First-principles data

[r2SCAN+rVV10 shifted to the HSE06 gap] C₈H₂₀Cl₄CuN₂O₄ (P2₁/c, no. 14): optical absorption edge at 1 μm⁻¹ (direct transitions only) = 3.32 eV, theoretical offset of the absorption onset above the band gap = 0.47 eV, optical absorption edge at 10 μm⁻¹ (direct transitions only) = 3.32 eV, direct-transition absorption coefficient α(589 nm) = 0.00 per μm, photovoltaic efficiency limit of a 0.5 μm film from direct optical transitions = 1.8 %
[DFT (r2SCAN)] La₄Cu₃In (Pmm2, no. 25): average partial charge on lanthanum by Bader partitioning = 1.11 e, average partial charge on copper by Bader partitioning = -1.10 e, average partial charge on indium by Bader partitioning = -1.13 e
[DFT (r2SCAN)] Sc₄RhPt₂Ag (R3̄m, no. 166): interband imaginary permittivity ε″ at 0.5 eV = 121, interband imaginary permittivity ε″ at 0.75 eV = 59, interband imaginary permittivity ε″ at 1 eV = 25, interband imaginary permittivity ε″ at 1.25 eV = 13, interband imaginary permittivity ε″ at 1.5 eV = 9.7, interband imaginary permittivity ε″ at 2 eV = 8.4
[r2SCAN shifted to the HSE06 gap] Na₂VPN₄ (I4̄, no. 82): n(0) = 2.34, ε_∞ = 5.49, refractive index n (λ = 589 nm) = 2.51, Δn(λ → ∞) = 0.023, Δn at 589 nm = 0.048, constringence = 9.7
[DFT (r2SCAN)] HfV₂Al₄ (I4/mmm, no. 139): theoretical SOC-corrected band gap = 0.00 eV
[DFT (r2SCAN)] La₂Au₃Zn₄In (P4̄m2, no. 115): absolute value of eQV_zz/h at the indium nucleus = 213 MHz, highest zero-field quadrupole resonance frequency of the In nuclei = 35.5 MHz
[r2SCAN + spin-orbit coupling] Cs₃AgF₆ (I4/mmm, no. 139): SOC-induced valence-band spin splitting = 0.00 meV, k-linear spin-splitting coefficient of the valence band = 0.00 eV Å, energy separation of the spin-split conduction bands = 0.00 meV, linear spin-splitting coefficient of the conduction band = 0.00 eV Å
[DFT (r2SCAN)] BaSr₂LaIr (P4/mmm, no. 123): DOS at the Fermi level (SOC included) = 0.61 per eV per atom
[DFT (r2SCAN)] BaGa₂Al₂ (I4/mmm, no. 139): nearest-neighbour spacing d(Ga–Ga) = 2.65 Å, nearest-neighbour Ga–Al distance = 2.68 Å, nearest-neighbour Ba–Ga distance = 3.45 Å
[DFT (r2SCAN)] NiCuAu4 (C2/m): magnitude of m_s(Ni) with SOC = 0.68 Bohr magnetons, total spin magnetic moment with spin-orbit coupling = 0.68 μB per formula unit
[DFT (r2SCAN)] Sr₂AgSn (P4/mmm, no. 123): unscreened Drude plasma frequency ħω_p = 4.69 eV, minimum principal-axis bare plasma energy ħω_p,min = 2.50 eV, lowest bulk plasmon energy = 10.66 eV, plasmonic quality factor −ε_1/ε_2 at 633 nm = 0.17, absorptance averaged over the solar spectrum in the opaque limit = 37 %, luminous transmittance of a 10 nm thick film = 35 %
[DFT (r2SCAN)] Ca₂Ag₃F₈ (C2/m, no. 12): D(E_F) = 0.53 per eV per atom